DFT results

Q: What does PBEsol give for NbRu5NiAl5 (I-4m2)?
A: The DOS within ~0.4 eV of EF is 0.471 states/eV per atom.

Q: What does SG4 give for a neutral vacant magnesium site (Va_{Mg}) (14-fold site) in Mg4PdAg2Sn (R-3m) (32-atom cell)?
A: The DOS within ~0.4 eV of EF is 0.309 states/eV per atom.